Calculated properties

1. tetragonal diplatinum silicide, uniaxial strain ∥ [001]: +2%: MACE-MPA-0 (machine-learned potential) lowest ω$_{opt}$(Γ) (< 0 if imaginary) 136.3 cm-1
2. NiGaP in F-43m: PBEsol resistivity ρ at 300 K 21.5 μΩ·cm